We ran r2SCAN+rVV10 on the 197Au Mössbauer effect in Ba6Au2NS (#14) and found that its Mössbauer quadrupole splitting of gold is -1.91 mm/s, its gold electric field gradient (Vzz) is -15.7 ×10²¹ V/m² and its ηQ(Au) is 0.97. When the 197Au Mössbauer spectrum of Sc4AuSnO (Cmcm) is calculated with r²SCAN, the Mössbauer quadrupole splitting of gold is 2.37 mm/s, the gold electric field gradient (Vzz) is 22.2 ×10²¹ V/m² and the ηQ(Au) is 0.19. When the 197Au Mössbauer effect in Sr2AuSi2 (#12) is calculated with r²SCAN, the Mössbauer quadrupole splitting of gold is 5.14 mm/s, the gold electric field gradient (Vzz) is 48.5 ×10²¹ V/m² and the ηQ(Au) is 0.04. We ran r²SCAN on the 193Ir Mössbauer spectrum of IrBiSb (P21/c) and found that its Mössbauer quadrupole splitting of iridium is 2.65 mm/s, its iridium electric field gradient (Vzz) is 16.4 ×10²¹ V/m² and its ηQ(Ir) is 0.56. When the 197Au Mössbauer spectrum of Sc3CuAu2 (P4/mmm) is calculated with r²SCAN, the Mössbauer quadrupole splitting of gold is -0.50 mm/s, the gold electric field gradient (Vzz) is -4.73 ×10²¹ V/m² and the ηQ(Au) is 0.00. When the 197Au Mössbauer effect in Ru5AuAl6 (#71) is calculated with r²SCAN, the Mössbauer quadrupole splitting of gold is -1.09 mm/s, the gold electric field gradient (Vzz) is -9.25 ×10²¹ V/m² and the ηQ(Au) is 0.84. We ran r2SCAN+rVV10 on the 197Au Mössbauer spectrum of CaAu2F12 (C2) and found that its Mössbauer quadrupole splitting of gold is -0.38 mm/s, its gold electric field gradient (Vzz) is -3.55 ×10²¹ V/m² and its ηQ(Au) is 0.09. We ran r²SCAN on the 193Ir Mössbauer spectrum of CoNi5Ir2 (Pbam) and found that its Mössbauer quadrupole splitting of iridium is -0.30 mm/s, its iridium electric field gradient (Vzz) is -1.95 ×10²¹ V/m² and its ηQ(Ir) is 0.26.